DFT results

According to r2SCAN+rVV10, MoTeSe on Mo0.25W0.75Se2 has an interlayer binding energy of 17.5 meV Å⁻², an interlayer separation of 3.52 angstrom and an interface dipole potential step of 0.0605 eV.

At the DFT (r2SCAN) level, B20 CoSi (P2$_{1}$3) shows a r2SCAN work of adhesion W$_{ad}$ to α-Al₂O₃(0001) of 0.84 J m-2.